Calculated properties

We ran B2GP-PLYP-D3(BJ)//ωB97X-D3(BJ) on the gas-phase dissociative electron attachment e⁻ + Cu(OAc)2 → Cu(OAc) + OAc⁻ (remark: not checked against measurements) and found that its thermochemical threshold energy at 0 K is -0.14 eV.